Q: What does r2SCAN give for an O atom (bonded to 1 In, 1 Ga and 2 Zn at 1.86 to 2.51 Å) in a-InGaZnO4 (cooling rate 3 K/ps) (pristine structure from quench run 2) (remark: such values missed their lab check; a learned potential made the glass)?
A: The electric quadrupole coupling constant C_Q of the O-17 nucleus is -1.98 MHz and the quadrupolar asymmetry is 0.83.